Calculated properties

Formula, System, Functional, Remark, Decadic logarithm of Keq at 25 °C
reaction [Ti(OH)₄(H₂O)₂] + C₃H₇NO₃ ⇌ [Ti(C₃H₆NO₃)(OH)₃(H₂O)] + 2 H₂O in aqueous solution, "ligand, in any protonation state: L-serinate", ωB97M-V/SMD//B3LYP-D4 with 12 explicit outer waters plus a DLPNO-CCSD(T) correction found without them, "not checked against measurements, and ωB97M-V/SMD's mean absolute error on binding constants is 1.8 log units", 8.6
the aqueous equilibrium [GeF4(OH)2]²⁻ + HF ⇌ [GeF5(OH)]²⁻ + H2O, -, r²SCAN-D4/SMD//B3LYP-D4 with no outer waters, "not checked against measurements, and ωB97M-V/SMD's mean absolute error on binding constants is 8.1 log units", 9.8
aqueous equilibrium [SbF3(OH)]⁻ + HF ⇌ [SbF4(H2O)]⁻, -, DLPNO-CCSD(T)/CBS//B3LYP-D4 plus ωB97M-V/SMD solvation with no outer waters, "not checked against measurements, and ωB97M-V/SMD's mean absolute error on binding constants is 8.1 log units", 2.1
aqueous equilibrium [MoO2(O2)(OH)]⁻ + H2O2 ⇌ [MoO(O2)2(OH)(H2O)]⁻, "ligand, in any protonation state: peroxide", PBE0-D3(BJ)/SMD//B3LYP-D4 with 12 explicit outer waters, "not checked against measurements, and ωB97M-V/SMD's mean absolute error on binding constants is 1.8 log units", 2.4
conversion of [Sb(OH)₃] to [SbF(OH)₂(H₂O)] by uptake of one HF molecule in water, -, PBE0-D3(BJ)/SMD//B3LYP-D4 with no outer waters, "not checked against measurements, and ωB97M-V/SMD's mean absolute error on binding constants is 8.1 log units", 4.8
ligand exchange [TaO(OH)₃(H₂O)₂] + CH₃O₃S⁻ + H⁺ → [Ta(CH₃O₃S)(OH)₄(H₂O)] + H₂O in water, "ligand, in any protonation state: methanesulfonate", PBE0-D3(BJ)/SMD//B3LYP-D4 with no outer waters and a literature proton hydration energy, "not checked against measurements, and ωB97M-V/SMD's mean absolute error on binding constants is 8.1 log units", 6.2
reaction [Ti(OH)₄(H₂O)₂] + C₄H₆O₄ ⇌ [Ti(C₄H₅O₄)(OH)₃(H₂O)] + 2 H₂O in aqueous solution, "ligand, in any protonation state: succinate", PBE0-D3(BJ)/SMD//B3LYP-D4 with no outer waters, "not checked against measurements, and ωB97M-V/SMD's mean absolute error on binding constants is 8.1 log units", 6.1
the aqueous equilibrium [Si(OH)4] + C4H6O6 ⇌ [Si(C4H5O6)(OH)3] + H2O, "ligand, in any protonation state: L-tartrate", r²SCAN-D4/SMD//B3LYP-D4 with 12 explicit outer waters, "not checked against measurements, and ωB97M-V/SMD's mean absolute error on binding constants is 1.8 log units", -0.2
[SiO(OH)₃]⁻ + C₆H₆O₂ = [Si(C₆H₄O₂)(OH)₃]⁻ + H₂O (aqueous), "ligand, in any protonation state: catecholate", ωB97M-V/SMD//B3LYP-D4 with 12 explicit outer waters plus a DLPNO-CCSD(T) correction found without them, "not checked against measurements, and ωB97M-V/SMD's mean absolute error on binding constants is 1.8 log units", 1.4
reaction [Ti(OH)₄(H₂O)₂] + Br⁻ + H⁺ ⇌ [TiBr(OH)₃(H₂O)₂] + H₂O in aqueous solution, -, ωB97M-V/C-PCM//B3LYP-D4 with no outer waters and a literature proton hydration energy, "not checked against measurements, and ωB97M-V/SMD's mean absolute error on binding constants is 8.1 log units", 2.8
[TaO(OH)₄(H₂O)]⁻ + C₂H₄O₂ = [Ta(C₂H₃O₂)(OH)₅]⁻ + H₂O (aqueous), "ligand, in any protonation state: acetate", LC-ωPBE-D3(BJ)/SMD//B3LYP-D4 with no outer waters, "not checked against measurements, and ωB97M-V/SMD's mean absolute error on binding constants is 8.1 log units", 4.6
the aqueous equilibrium [Hf(OH)4(H2O)2] + C2H8O7P2 ⇌ [Hf(C2H5O7P2)(OH)(H2O)3] + 2 H2O, "ligand, in any protonation state: 1-hydroxyethane-1,1-diphosphonate", PBE0-D3(BJ)/SMD//B3LYP-D4 with 12 explicit outer waters, "not checked against measurements, and ωB97M-V/SMD's mean absolute error on binding constants is 1.8 log units", 14.6